Simulation summary

orthorhombic Ag<sub>3</sub>TaSe<sub>2</sub>S<sub>2</sub> (space group No. 35) was studied in HSE06, where its calculated least direct gap equals 3.06 eV, its calculated band gap with spin-orbit coupling equals 2.54 eV and its calculated least direct gap with spin-orbit coupling equals 3.02 eV. tetragonal BiRhIrO<sub>6</sub> (space group No. 102) was studied in r2SCAN, where its electrons per atom (filled shells, Bi 6s) equals 1.4, its band centre from the Fermi level (filled shells, Bi 6s) equals -9.13 eV, its electrons per atom (filled shells, Bi 6p) equals 1.1, its band centre from the Fermi level (filled shells, Bi 6p) equals -5.73 eV, its electrons per atom (filled shells, Rh 4d) equals 7.1 and its band centre from the Fermi level (filled shells, Rh 4d) equals -3.02 eV. Within r2SCAN, MgAg12Al6 (space group R-3) is found to have a colour CIELAB (L*) of 88, a colour CIELAB (a*) of 0.00, a colour CIELAB (b*) of 2 and a colour CIELAB (C*) of 2. tetragonal Ni<sub>5</sub>SnSe<sub>2</sub> (space group No. 139) was studied in HSE06, where its sizes of the largest moments within atomic spheres (Ni) equals 0.58 μB. rhombohedral AlSnSe (space group No. 166) was studied in r²SCAN+rVV10, where its states at the Fermi level per eV per atom of its element (Al 3p) equals 0.15, its states at the Fermi level per eV per atom of its element (Sn 5s) equals 0.020, its states at the Fermi level per eV per atom of its element (Sn 5p) equals 0.21 and its states at the Fermi level per eV per atom of its element (Se 4p) equals 0.059. trigonal CsNaWBr6 (cesium sodium tungsten bromide) (space group P-31c, trigonal) was studied in r²SCAN+U+rVV10, where its formation energy equals -1.15 eV per atom. Within r²SCAN+rVV10, tetragonal RbCaIBr<sub>2</sub> (space group No. 99) is found to have an electrons per atom (filled shells, Rb 4p) of 6.0, a band centre from the valence band top (filled shells, Rb 4p) of -9.69 eV, an electrons per atom (filled shells, I 5p) of 5.7, a band centre from the valence band top (filled shells, I 5p) of -0.77 eV, an electrons per atom (filled shells, Br 4p) of 5.8 and a band centre from the valence band top (filled shells, Br 4p) of -1.40 eV. Within r2SCAN, PdBi (space group P21/c) is found to have a states at the Fermi level per eV per atom of its element (Pd 4d) of 0.26, a states at the Fermi level per eV per atom of its element (Bi 6s) of 0.057 and a states at the Fermi level per eV per atom of its element (Bi 6p) of 0.49. triclinic C<sub>15</sub>H<sub>8</sub>ClFO<sub>2</sub> (space group No. 2) was studied in r²SCAN+rVV10 shifted to the HSE06 gap, where its refractive index at 589 nm (at 45° from b) equals 1.73, its refractive index at 589 nm (at 21° from a) equals 1.88 and its refractive index at 589 nm (at 39° from c) equals 2.13. Within r2SCAN, monoclinic SrY<sub>2</sub>F<sub>8</sub> (space group No. 12) is found to have a distance to the next valence band of 0.14 eV. Within HSE06, YRhPdSn (space group F-43m) is found to have a calculated band gap of 0.00 eV. Within r²SCAN shifted to the HSE06 gap, orthorhombic RbPb<sub>2</sub>F<sub>5</sub> (space group No. 71) is found to have an onset of direct absorption at 1 per μm of 5.35 eV, a calculated onset above band gap of 0.21 eV, an onset of direct absorption at 10 per μm of 5.52 eV, a direct absorption at 589 nm of 0.00 per μm and an efficiency of an ideal solar cell 0.5 μm thick by direct absorption of 0.0 %. hexagonal EuAuSb (space group No. 194) was studied in r²SCAN+rVV10, where its quadrupole coupling size (Sb) equals 316 MHz and its highest NQR line (Sb) equals 94.8 MHz. Within r2SCAN, tetragonal CoPt<sub>4</sub>Cu (space group No. 123) is found to have an electrons per atom (filled shells, Co 3d) of 7.6, a band centre from the Fermi level (filled shells, Co 3d) of -2.85 eV, an electrons per atom (filled shells, Pt 5d) of 9.0, a band centre from the Fermi level (filled shells, Pt 5d) of -3.33 eV, an electrons per atom (filled shells, Cu 3d) of 9.7 and a band centre from the Fermi level (filled shells, Cu 3d) of -2.41 eV. Within r2SCAN, orthorhombic Pd<sub>2</sub>PtGa (space group No. 69) is found to have a wavelength (dip in reflectance) of 690 nm and a reflectance (dip in reflectance) of 57 %. CoGeTe3 (space group R-3) was studied in r²SCAN+rVV10 shifted to the HSE06 gap, where its calculated onset above band gap equals 0.56 eV, its onset of direct absorption at 10 per μm equals 1.44 eV, its direct absorption at 589 nm equals 31 per μm and its efficiency of an ideal solar cell 0.5 μm thick by direct absorption equals 14.1 %. Within r²SCAN+U, PbInPuCl6 (space group P-31c) is found to have a site moments (Pu) of 4.72 μB. Within r2SCAN, rhombohedral Hf<sub>2</sub>ZrCo<sub>9</sub> (space group No. 166) is found to have a states at Fermi level with spin-orbit coupling of 1.03 per eV per atom and a cohesive energy with spin-orbit coupling of 5.14 eV/atom. orthorhombic LaIrCuGa<sub>5</sub> (space group No. 44) was studied in r2SCAN, where its volume equals 17.9 Å³ per atom. orthorhombic PdAu<sub>5</sub>Zn<sub>6</sub> (space group No. 65) was studied in r2SCAN, where its absorption of a small sphere in water (400 to 700 nm) equals 24 μm²/μm³ and its absorption of a small sphere in water (700 to 1350 nm) equals 0.83 μm²/μm³. Within HSE06, vesignieite (BaCu<sub>3</sub>V<sub>2</sub>O<sub>8</sub>(OH)<sub>2</sub>) (space group No. 12) is found to have a calculated least direct gap of 3.60 eV. monoclinic Bi<sub>2</sub>MgNiO<sub>6</sub> (space group No. 14) was studied in HSE06, where its calculated least direct gap equals 0.79 eV. Within r2SCAN, orthorhombic Cu<sub>3</sub>PSe<sub>2</sub>S<sub>2</sub> (space group No. 31) is found to have a distance to the next valence band of 0.08 eV. Within HSE06, orthorhombic Rb<sub>2</sub>Se<sub>5</sub> (space group No. 19) is found to have a calculated band gap of 1.65 eV.